Calculated properties

Within HSE06, Br7Mg2Tl3 [No. 65] is found to have a computed band gap of 3.9 eV. Within HSE06, Cs3NbS2Te2 [No. 42] is found to have a computed band gap of 2.4 eV. F5NaTi [No. 15] was studied in r²SCAN, where its computed band gap equals 4.7 eV. B6Rh12Y [No. 166] was studied in r²SCAN, where its computed band gap equals 0.0 eV. Within HSE06, CrO7Pb2Te [No. 14] is found to have a computed band gap of 3.2 eV. Within HSE06, HI3O8 [P21/c] is found to have a computed band gap of 3.7 eV. Within HSE06, GaLaO3 [No. 140] is found to have a computed band gap of 4.9 eV. In experiments on GaLaO3 (orthorhombic perovskite, Pnma), the band gap is 4.4 eV. C11H10ClN3O [P-1] was studied in HSE06, where its computed band gap equals 4.4 eV. Within r²SCAN, LaIn2Ge2 [P-3m1] is found to have a computed band gap of 0.0 eV. Within HSE06, PbCdS2 [R-3m] is found to have a computed band gap of 1.5 eV. Within HSE06, Ni(C2H8N2)(C2O4) [No. 12] is found to have a computed band gap of 3.8 eV. CdGeRb2Te4 [No. 121] was studied in r²SCAN+rVV10, where its computed band gap equals 0.8 eV. Within r²SCAN+U, Ba2ScMoO6 [P42/mnm] is found to have a computed band gap of 0.7 eV. AgBr4Cs5 [No. 139] was studied in HSE06, where its computed band gap equals 1.9 eV. Within HSE06, LiScUS4 [Imma] is found to have a computed band gap of 2.0 eV. Ca2Cu2ThS5 [C2/m] was studied in HSE06, where its computed band gap equals 1.7 eV.